First-principles data

weberite-type La3O7Ta, under uniaxial strain of +1% in the [100] direction, other dimensions fixed / DFT (r2SCAN) / ⟨dNN⟩: 2.165 angstrom / min. Ta–1NN distance: 1.997 angstrom / first-shell Ta bond distance (max.): 2.000 angstrom